PdAu3Cu2In3(10-10) surface (space group P-62m) (film thickness 13.2 Å) was studied in r²SCAN, where its mean distance to the nearest neighbour equals 2.704 Å, its distance between the film's outermost nuclei equals 11.31 Å and its shortest distance between two atoms equals 2.663 Å.